1. regular Al-O bond near the interface of Al2O3 on As-terminated In0.5Ga0.5As(001), 1.0 Å into the amorphous Al2O3 from interface 1, the upper As-terminated (001) face of In0.5Ga0.5As against Al2O3, total charge 0, reaction: Al-O + H2O → Al-OH + H-O: r2SCAN + transition-state theory with a kT/h prefactor (remark: one path at one site in one model; the bonds that change differ from those named; the reactants have a lower arrangement; not checked against measurements) log10(k$_{forward}$ [s⁻¹]), ZPE included, at 125 °C 1.8, log10(k$_{forward}$ [s⁻¹]), ZPE included, at 400 °C 6.6
2. the aqueous oxidation of the Ge-Si bond of Ge(SiH3)(OH)2-SiH3 (a cluster model of SiGe) by Cl2, 3 further explicit waters, etchant at 1 mol/L, one-step oxidation: r2SCAN-D4/SMD//B3LYP-D4 (remark: this method missed its lab check) Gibbs energy change ΔG for forming the prereaction complex from the separated reactants at 25 °C 14.3 kJ mol⁻¹, ΔG‡ relative to separated reactants (Ge-Cl and Si-Cl forming, Ge-Si and Cl-Cl breaking, 25 °C) 42.9 kJ mol⁻¹, Gibbs free energy change from the separated reactants to the product complex at 25 °C -352.0 kJ mol⁻¹
3. a-InGaZnO$_4$ cooled at a rate of 270 × 10¹² K/s, O atom (bonded to 1 In and 2 Ga; 3.05 Å from the defect) at an O vacancy holding one H (charge -1; as H on metal; the missing O was bonded to 1 In, 1 Ga and 2 Zn; nearest metals Zn at 1.8 Å, In at 2.0 Å, Ga at 2.2 Å, Zn at 2.3 Å and In at 3.4 Å): HSE06 on r2SCAN geometries (remark: such values missed their lab check; a learned potential made the glass; it may ionize in a larger cell; metals trap two of the electrons, and in HSE06 such forms are almost never as stable as charge +1; includes a lasting rearrangement of the glass) ¹⁷O QCC (C_Q) 4.97 MHz
4. the reaction Si(CH3)2(N(C(CH3)(NCH(CH3)2))(CH(CH3)2))* → Si(CH3)(N(C(CH3)(NCH(CH3)2))(CH(CH3)2))* + CH3* on Cu(111): harmonic transition-state theory on rev-vdW-DF2 (remark: this method missed its lab check on barriers; a lower path, on which other bonds change too, may exist; the barrier may be too low, as DFT didn't follow the whole path) log10(k$_f$/s⁻¹) at 200 °C -2.6, log10(k$_f$/s⁻¹) at 300 °C 0.1, log10(k$_f$/s⁻¹) at 400 °C 2.1, log10 k$_b$ (s⁻¹ per site, unit coverages) at 300 °C 5.3
5. otherwise clean (110)-oriented GaAs surface, reaction AsH2* → AsH* + H* (decomposition of an adsorbed fragment; the group's H moves to a surface As atom that is three or more bonds from its site, and its As atom bonds to a surface As atom that is three or more bonds from its site) at two bonded surface atoms (Ga-AsH2 and As-H), in-plane supercell area 1.35 nm²: r2SCAN+rVV10 (remark: not checked against measurements) reaction energy ΔE 1.65 eV, reaction energy to the product, at the best site found 0.87 eV
6. bare tungsten(110), dichlorobis(cyclopentadienyl)hafnium adsorbed on a full inhibitor layer of aniline (bound by aniline → C6H6N* + ½ H2; 2.0 per nm²), A = 1.48 nm², P = 10 Pa: transition-state theory on optB88-vdW//r2SCAN+rVV10 (remark: not checked against measurements; with estimated vibrations) log10 θ$_{eq}$ of the intact molecule at 250 °C, neglecting reactions -3.8
7. cleavage of a bond to H in SiH$_2$N(C(CH$_3$)(NCH$_3$))(CH$_3$)* forming SiHN(C(CH$_3$)(NCH$_3$))(CH$_3$)* and H* on iridium (111): rev-vdW-DF2 (remark: not checked against measurements) reaction energy relative to isolated adsorbed species, without coadsorbate interactions -0.82 eV
8. amorphous multicomponent oxide with In, Ga and Zn cations in a mole ratio of 5:1:6, Ga atom (bonded to 4 O; 3.09 Å from the defect) at interstitial H (charge -1; as H on metal; nearest metals Zn at 1.7 Å, In at 2.0 Å, In at 2.6 Å, Zn at 3.0 Å and Ga at 3.1 Å): HSE06 on r2SCAN geometries (remark: such values missed their lab check; a learned potential made the glass; usually not the lowest form at this charge) ⁷¹Ga quadrupolar coupling constant C_Q -15.8 MHz